[r2SCAN+rVV10] clean (111) surface of palladium, etch step HF(g) → F (on 3 Pd) + H (on 3 Pd) (HF breaking its H-F bond), 1.05 nm² cell (remark: r2SCAN+rVV10's magnetism here may be an artefact): fluorine-hydrogen distance in the transition-state geometry, for the bond that breaks = 1.52 Å, lower bound on the magnitude of the transition-state imaginary frequency = 672 1/cm